Calculations on a surface Hf atom (bonded to 5 O, and to I of the adsorbate; 0.8 Å below the adsorbate-free surface's top heavy atom) beside reacted TiI4 (split into I3Ti (on Hf and O) and I (on Hf)) on bare monoclinic HfO2(-111) (coverage 0.76 per nm²) with r2SCAN ΔSCF on r2SCAN+rVV10 geometries (remark: its lab check passed, but had no case like this; its calibration, in a metal, may not carry over; other products may be lower; less sure for a transition metal in a compound) yield an EB(Hf 4f7/2) (adsorbate-free surface E_vac = 0, calibrated to one experimental line) of 21.41 eV.